Relaxed structures from a DFT study of CH2CH2I adsorbed on Ru(0001) precovered with 2.9 PF3 per nm²

They can include metastable forms and reference structures, such as a clean host or a free molecule. Learned potentials proposed many of the starting structures, and made any amorphous part.

A slab (C2F9H4IP3Ru64), relaxed in rev-vdW-DF2 with the first 32 atoms held:
83
Lattice="10.8425 0 0 -5.4212 9.3898 0 0 0 22.5" pbc="T T F"
Ru 0 1.565 6
Ru 2.711 1.565 6
Ru 5.421 1.565 6
Ru 8.132 1.565 6
Ru -1.355 3.912 6
Ru 1.355 3.912 6
Ru 4.066 3.912 6
Ru 6.777 3.912 6
Ru -2.711 6.26 6
Ru 0 6.26 6
Ru 2.711 6.26 6
Ru 5.421 6.26 6
Ru -4.066 8.607 6
Ru -1.355 8.607 6
Ru 1.355 8.607 6
Ru 4.066 8.607 6
Ru 1.355 0.783 8.138
Ru 4.066 0.783 8.138
Ru 6.777 0.783 8.138
Ru 9.487 0.783 8.138
Ru 0 3.13 8.138
Ru 2.711 3.13 8.138
Ru 5.421 3.13 8.138
Ru 8.132 3.13 8.138
Ru -1.355 5.477 8.138
Ru 1.355 5.477 8.138
Ru 4.066 5.477 8.138
Ru 6.777 5.477 8.138
Ru -2.711 7.825 8.138
Ru 0 7.825 8.138
Ru 2.711 7.825 8.138
Ru 5.421 7.825 8.138
Ru 6.771 3.92 10.249
Ru -4.057 8.599 10.242
Ru 0.011 1.559 10.264
Ru 2.707 1.563 10.293
Ru 5.438 1.562 10.266
Ru 8.138 1.557 10.256
Ru -1.352 3.916 10.269
Ru 1.365 3.919 10.262
Ru 4.074 3.905 10.274
Ru -2.687 6.245 10.272
Ru 0.006 6.259 10.268
Ru 2.715 6.271 10.255
Ru 5.434 6.257 10.271
Ru -1.361 8.611 10.263
Ru 1.371 8.612 10.265
Ru 4.074 8.598 10.283
Ru 4.105 0.824 12.314
Ru 6.792 0.782 12.323
Ru 9.461 0.772 12.31
Ru 0.003 3.13 12.317
Ru 5.422 3.1 12.317
Ru -1.376 5.5 12.319
Ru 1.369 5.5 12.327
Ru 6.81 5.459 12.309
Ru -2.707 7.803 12.34
Ru 5.412 7.849 12.339
Ru 2.727 7.857 12.32
Ru 1.36 0.782 12.418
Ru 2.712 3.138 12.358
Ru 8.115 3.131 12.437
Ru 4.104 5.488 12.432
Ru 0.005 7.854 12.432
C -4.035 8.654 14.046
H -3.143 7.989 14.303
H 5.854 8.101 14.316
C 1.448 0.608 14.567
P 8.126 2.962 14.627
I 1.191 4.014 14.562
P 4.532 5.461 14.596
P -0.001 8.027 14.618
H 2.393 0.942 15.003
H 0.55 1.006 15.045
F 5.998 5.801 15.148
F 9.069 1.895 15.349
F -0.744 9.254 15.322
F 6.81 2.584 15.425
F 1.345 8.139 15.445
F 4.353 4.15 15.473
F -2.298 4.199 15.529
F -0.676 6.899 15.514
F 3.763 6.442 15.581

A slab (C2F9H4IP3Ru64), relaxed in rev-vdW-DF2 with the first 32 atoms held:
83
Lattice="10.8425 0 0 -5.4212 9.3898 0 0 0 22.5" pbc="T T F"
Ru 0 1.565 6
Ru 2.711 1.565 6
Ru 5.421 1.565 6
Ru 8.132 1.565 6
Ru -1.355 3.912 6
Ru 1.355 3.912 6
Ru 4.066 3.912 6
Ru 6.777 3.912 6
Ru -2.711 6.26 6
Ru 0 6.26 6
Ru 2.711 6.26 6
Ru 5.421 6.26 6
Ru -4.066 8.607 6
Ru -1.355 8.607 6
Ru 1.355 8.607 6
Ru 4.066 8.607 6
Ru 1.355 0.783 8.138
Ru 4.066 0.783 8.138
Ru 6.777 0.783 8.138
Ru 9.487 0.783 8.138
Ru 0 3.13 8.138
Ru 2.711 3.13 8.138
Ru 5.421 3.13 8.138
Ru 8.132 3.13 8.138
Ru -1.355 5.477 8.138
Ru 1.355 5.477 8.138
Ru 4.066 5.477 8.138
Ru 6.777 5.477 8.138
Ru -2.711 7.825 8.138
Ru 0 7.825 8.138
Ru 2.711 7.825 8.138
Ru 5.421 7.825 8.138
Ru 0.002 1.558 10.264
Ru 2.716 1.553 10.259
Ru 5.42 1.56 10.255
Ru 8.146 1.554 10.267
Ru -1.346 3.924 10.27
Ru 1.367 3.918 10.257
Ru 4.077 3.903 10.276
Ru 6.785 3.906 10.265
Ru -2.7 6.256 10.278
Ru 0.006 6.257 10.269
Ru 2.713 6.256 10.273
Ru 5.428 6.274 10.257
Ru -4.066 8.606 10.265
Ru -1.34 8.607 10.262
Ru 1.352 8.602 10.272
Ru 4.076 8.607 10.274
Ru 1.355 0.779 12.319
Ru 4.062 0.812 12.319
Ru 9.527 0.755 12.334
Ru 2.716 3.095 12.311
Ru 8.156 3.126 12.341
Ru 5.391 3.202 12.335
Ru -1.328 5.497 12.33
Ru 1.337 5.486 12.321
Ru 4.062 5.461 12.321
Ru 6.776 5.46 12.331
Ru -0.007 7.803 12.327
Ru 5.418 7.858 12.323
Ru 6.763 0.793 12.352
Ru 0.027 3.139 12.438
Ru -2.7 7.845 12.442
Ru 2.705 7.815 12.446
C 5.475 4.447 14.149
H 6.32 5.209 14.287
H 4.552 5.036 14.423
P 0.326 3.132 14.614
P 2.563 7.657 14.631
P -2.711 7.904 14.634
I 7.388 2.052 14.685
F 1.767 3.387 15.256
C 5.65 3.441 15.256
H 4.809 2.75 15.38
F 2.786 6.269 15.387
F -4.091 7.84 15.428
F 1.217 8.033 15.397
F -2.102 9.139 15.431
F -0.005 1.831 15.47
F -0.457 4.155 15.544
F -1.983 6.769 15.476
F 3.535 8.503 15.565
H 5.998 3.849 16.216

A slab (C2F9H4IP3Ru64), relaxed in rev-vdW-DF2 with the first 32 atoms held:
83
Lattice="10.8425 0 0 -5.4212 9.3898 0 0 0 22.5" pbc="T T F"
Ru 0 1.565 6
Ru 2.711 1.565 6
Ru 5.421 1.565 6
Ru 8.132 1.565 6
Ru -1.355 3.912 6
Ru 1.355 3.912 6
Ru 4.066 3.912 6
Ru 6.777 3.912 6
Ru -2.711 6.26 6
Ru 0 6.26 6
Ru 2.711 6.26 6
Ru 5.421 6.26 6
Ru -4.066 8.607 6
Ru -1.355 8.607 6
Ru 1.355 8.607 6
Ru 4.066 8.607 6
Ru 1.355 0.783 8.138
Ru 4.066 0.783 8.138
Ru 6.777 0.783 8.138
Ru 9.487 0.783 8.138
Ru 0 3.13 8.138
Ru 2.711 3.13 8.138
Ru 5.421 3.13 8.138
Ru 8.132 3.13 8.138
Ru -1.355 5.477 8.138
Ru 1.355 5.477 8.138
Ru 4.066 5.477 8.138
Ru 6.777 5.477 8.138
Ru -2.711 7.825 8.138
Ru 0 7.825 8.138
Ru 2.711 7.825 8.138
Ru 5.421 7.825 8.138
Ru 0.002 1.558 10.264
Ru 2.716 1.553 10.259
Ru 5.42 1.56 10.255
Ru 8.146 1.554 10.267
Ru -1.346 3.925 10.27
Ru 1.367 3.918 10.257
Ru 4.078 3.903 10.276
Ru 6.785 3.906 10.265
Ru -2.7 6.256 10.278
Ru 0.006 6.257 10.269
Ru 2.713 6.256 10.273
Ru 5.428 6.274 10.257
Ru -4.066 8.606 10.265
Ru -1.34 8.607 10.262
Ru 1.352 8.602 10.271
Ru 4.076 8.608 10.273
Ru 1.355 0.778 12.319
Ru 4.062 0.812 12.319
Ru 9.527 0.756 12.334
Ru 2.716 3.096 12.311
Ru 8.156 3.126 12.341
Ru 5.391 3.202 12.335
Ru -1.327 5.497 12.33
Ru 1.337 5.486 12.321
Ru 4.062 5.461 12.321
Ru 6.776 5.461 12.33
Ru -0.008 7.803 12.327
Ru 5.418 7.858 12.323
Ru 6.763 0.793 12.352
Ru 0.027 3.139 12.438
Ru -2.7 7.844 12.442
Ru 2.705 7.815 12.446
C 5.476 4.448 14.151
H 6.32 5.21 14.289
H 4.552 5.036 14.422
P 0.329 3.134 14.613
P 2.567 7.656 14.631
P -2.709 7.905 14.634
I 7.388 2.05 14.684
F 1.771 3.386 15.253
C 5.649 3.44 15.256
H 4.808 2.748 15.377
F 2.786 6.267 15.386
F -4.089 7.848 15.429
F 1.223 8.038 15.399
F -2.095 9.139 15.43
F -0.003 1.833 15.47
F -0.452 4.158 15.543
F -1.985 6.769 15.476
F 3.544 8.499 15.564
H 5.996 3.845 16.218

A slab (C2F9H4IP3Ru64), relaxed in rev-vdW-DF2 with the first 32 atoms held:
83
Lattice="10.8425 0 0 -5.4212 9.3898 0 0 0 22.5" pbc="T T F"
Ru 0 1.565 6
Ru 2.711 1.565 6
Ru 5.421 1.565 6
Ru 8.132 1.565 6
Ru -1.355 3.912 6
Ru 1.355 3.912 6
Ru 4.066 3.912 6
Ru 6.777 3.912 6
Ru -2.711 6.26 6
Ru 0 6.26 6
Ru 2.711 6.26 6
Ru 5.421 6.26 6
Ru -4.066 8.607 6
Ru -1.355 8.607 6
Ru 1.355 8.607 6
Ru 4.066 8.607 6
Ru 1.355 0.783 8.138
Ru 4.066 0.783 8.138
Ru 6.777 0.783 8.138
Ru 9.487 0.783 8.138
Ru 0 3.13 8.138
Ru 2.711 3.13 8.138
Ru 5.421 3.13 8.138
Ru 8.132 3.13 8.138
Ru -1.355 5.477 8.138
Ru 1.355 5.477 8.138
Ru 4.066 5.477 8.138
Ru 6.777 5.477 8.138
Ru -2.711 7.825 8.138
Ru 0 7.825 8.138
Ru 2.711 7.825 8.138
Ru 5.421 7.825 8.138
Ru 1.35 8.62 10.245
Ru 0.004 1.554 10.265
Ru 2.702 1.565 10.252
Ru 5.432 1.559 10.266
Ru 8.143 1.563 10.278
Ru -1.364 3.91 10.269
Ru 1.362 3.893 10.259
Ru 4.071 3.906 10.253
Ru 6.786 3.901 10.271
Ru -2.705 6.256 10.268
Ru 0.012 6.257 10.268
Ru 2.724 6.258 10.271
Ru 5.416 6.259 10.255
Ru -4.053 8.597 10.286
Ru -1.34 8.604 10.272
Ru 4.079 8.607 10.278
Ru 1.342 0.76 12.323
Ru 6.79 0.793 12.322
Ru 9.476 0.765 12.322
Ru 2.716 3.131 12.309
Ru 5.421 3.132 12.315
Ru 8.099 3.098 12.33
Ru -1.331 5.49 12.331
Ru 1.404 5.457 12.319
Ru 4.081 5.461 12.324
Ru -2.721 7.84 12.326
Ru 2.704 7.83 12.349
Ru 5.417 7.838 12.325
Ru -0.013 3.095 12.448
Ru -0.056 7.791 12.351
Ru 4.054 0.817 12.451
Ru 6.757 5.473 12.458
H -1.18 5.889 14.245
C -0.867 6.997 14.202
H -1.802 7.535 14.5
P 4.001 1.174 14.613
P -0.2 2.822 14.617
P 6.518 5.473 14.638
I 2.23 6.523 14.652
F 3.37 2.501 15.229
F 9.218 2.615 15.298
C 0.096 7.164 15.337
F 0.522 1.619 15.362
F 5.59 4.412 15.372
F 5.941 6.756 15.389
F 5.355 1.223 15.455
F 3.241 0.171 15.592
F 0.287 3.96 15.627
F 7.773 5.278 15.603
H 0.263 8.2 15.646
H -0.047 6.489 16.192

A slab (C2F9H4IP3Ru64), relaxed in rev-vdW-DF2 with the first 32 atoms held:
83
Lattice="10.8425 0 0 -5.4212 9.3898 0 0 0 22.5" pbc="T T F"
Ru 0 1.565 6
Ru 2.711 1.565 6
Ru 5.421 1.565 6
Ru 8.132 1.565 6
Ru -1.355 3.912 6
Ru 1.355 3.912 6
Ru 4.066 3.912 6
Ru 6.777 3.912 6
Ru -2.711 6.26 6
Ru 0 6.26 6
Ru 2.711 6.26 6
Ru 5.421 6.26 6
Ru -4.066 8.607 6
Ru -1.355 8.607 6
Ru 1.355 8.607 6
Ru 4.066 8.607 6
Ru 1.355 0.783 8.138
Ru 4.066 0.783 8.138
Ru 6.777 0.783 8.138
Ru 9.487 0.783 8.138
Ru 0 3.13 8.138
Ru 2.711 3.13 8.138
Ru 5.421 3.13 8.138
Ru 8.132 3.13 8.138
Ru -1.355 5.477 8.138
Ru 1.355 5.477 8.138
Ru 4.066 5.477 8.138
Ru 6.777 5.477 8.138
Ru -2.711 7.825 8.138
Ru 0 7.825 8.138
Ru 2.711 7.825 8.138
Ru 5.421 7.825 8.138
Ru -1.344 3.921 10.246
Ru 5.421 6.255 10.246
Ru 0.005 1.553 10.268
Ru 2.705 1.572 10.253
Ru 5.422 1.56 10.277
Ru 8.151 1.552 10.273
Ru 1.37 3.911 10.265
Ru 4.071 3.903 10.272
Ru 6.78 3.917 10.278
Ru -2.707 6.249 10.266
Ru 0.012 6.259 10.268
Ru 2.722 6.252 10.264
Ru -4.053 8.61 10.273
Ru -1.34 8.608 10.273
Ru 1.349 8.603 10.26
Ru 4.071 8.616 10.27
Ru 1.329 0.792 12.314
Ru 6.78 0.784 12.337
Ru 9.52 0.766 12.326
Ru 5.425 3.141 12.345
Ru 8.145 3.137 12.31
Ru 2.716 3.152 12.322
Ru -1.326 5.5 12.306
Ru 1.359 5.478 12.313
Ru 4.056 5.453 12.313
Ru -2.67 7.791 12.327
Ru 0 7.797 12.321
Ru 5.412 7.834 12.335
Ru 0.016 3.131 12.431
Ru 6.78 5.522 12.417
Ru 2.701 7.812 12.431
Ru 4.025 0.782 12.456
C 6.038 6.503 14.246
C -3.364 6.404 14.277
H 5.652 7.569 14.334
H -2.821 7.388 14.36
P 3.545 0.753 14.603
I 6.878 2.408 14.555
P 0.019 3.285 14.621
P 2.592 7.725 14.621
H 5.416 5.83 14.844
H -2.855 5.659 14.897
F 2.038 0.494 15.096
F 1.364 3.552 15.416
F -0.837 4.41 15.366
F 3.058 6.407 15.387
F 1.232 7.907 15.41
F 3.793 2.006 15.545
F -0.49 2.073 15.509
F 3.449 8.741 15.497
F -1.226 9.065 15.572
